At the DFT-r2SCAN level, CmNiOs in Imma shows a mass per unit volume of 16.24 g/cm^3, an energy above the convex hull of competing phases of 17 meV atom⁻¹, a cohesive energy Ec of 5.78 eV/atom and a DOS(EF) of 0.73 per eV per atom.
At the r2SCAN+D3 level, GaTe in R3m shows a mass per unit volume of 5.39 g/cm^3 and an energy above the convex hull of competing phases of -85 meV atom⁻¹. In the lab, GaTe (monoclinic, C2/m) shows a density of 5.44 g/cm³.
According to DFT-r2SCAN, Sc₂Co₄NiZn₃ in R3̄m has a mass per unit volume of 7.30 g/cm^3, an energy above the convex hull of competing phases of 144 meV atom⁻¹, a cohesive energy Ec of 3.73 eV/atom and a DOS(EF) of 0.45 per eV per atom.
According to DFT-r2SCAN, LiBaRhF₆ in F4̄3m has a mass per unit volume of 4.72 g/cm^3 and a cohesive energy Ec of 4.53 eV/atom.
At the r2SCAN+U level, Sr₃Fe₂O₅I₂ in I4/mmm shows a mass per unit volume of 5.13 g/cm^3 and an energy above the convex hull of competing phases of -7 meV atom⁻¹.
At the r2SCAN+U level, LiCrF₅ in C2/c shows a mass per unit volume of 2.66 g/cm^3 and an energy above the convex hull of competing phases of 10 meV atom⁻¹.
At the DFT-r2SCAN level, CsUO₃Cl in C2/m shows a mass per unit volume of 5.27 g/cm^3, an energy above the convex hull of competing phases of 11 meV atom⁻¹ and a cohesive energy Ec of 5.58 eV/atom.
At the r2SCAN+U+rVV10 level, NbMoBr₆ in P3̄1m shows a mass per unit volume of 4.76 g/cm^3 and an energy above the convex hull of competing phases of 87 meV atom⁻¹.
At the DFT-r2SCAN level, ScPtC in F4̄3m shows a mass per unit volume of 10.14 g/cm^3, an energy above the convex hull of competing phases of 704 meV atom⁻¹, a cohesive energy Ec of 5.95 eV/atom and a DOS(EF) of 0.42 per eV per atom.
At the r2SCAN+U level, VO in Cm shows a mass per unit volume of 5.53 g/cm^3 and an energy above the convex hull of competing phases of 47 meV atom⁻¹. In experiments on VO (rock-salt, Fm-3m), the density is 5.758 g/cm³ (287 K).
According to r2SCAN+rVV10, RhPdAs in P4/nmm has a mass per unit volume of 10.25 g/cm^3, an energy above the convex hull of competing phases of 7 meV atom⁻¹, a cohesive energy Ec of 4.94 eV/atom and a DOS(EF) of 0.13 per eV per atom.
At the DFT-r2SCAN level, Na₂CdO₂ in Cc shows a mass per unit volume of 4.28 g/cm^3, an energy above the convex hull of competing phases of 17 meV atom⁻¹ and a cohesive energy Ec of 3.11 eV/atom.
According to DFT-r2SCAN, YNi₃Si₂ in P6/mmm has a mass per unit volume of 6.48 g/cm^3, an energy above the convex hull of competing phases of 45 meV atom⁻¹, a cohesive energy Ec of 5.29 eV/atom and a DOS(EF) of 0.60 per eV per atom.
According to DFT-r2SCAN, Ru₄Pt₅Sb in Cmmm has a mass per unit volume of 16.47 g/cm^3, an energy above the convex hull of competing phases of 69 meV atom⁻¹, a cohesive energy Ec of 5.67 eV/atom and a DOS(EF) of 0.74 per eV per atom.
At the r2SCAN+U+rVV10 level, V₅O₄H(OH) in Cm shows a mass per unit volume of 4.74 g/cm^3.
At the DFT-r2SCAN level, SmVO₄ in I4₁/amd shows a mass per unit volume of 5.22 g/cm^3 and an energy above the convex hull of competing phases of -237 meV atom⁻¹.